Computed values

- ZrVSe4 in P21, neutral V vacancy, 24-atom cell: r²SCAN average DOS within approximately ±0.4 eV of the Fermi level 0.428 states/eV per atom, spin polarization near the Fermi level 15.47 %, net spin magnetisation per cell 1.42 μB, largest single-site spin moment (m_max) 1.430 μB